According to PET-OMAD-S (machine-learned potential), GaIn2P3 (space group P3m1) has a formation enthalpy of -0.24 eV atom⁻¹. At the r²SCAN level, cubic HfZr3C4 (space group Pm-3m) (remark: doubtful: it includes the strain energy of another functional's geometry) shows a formation enthalpy of -1.08 eV atom⁻¹.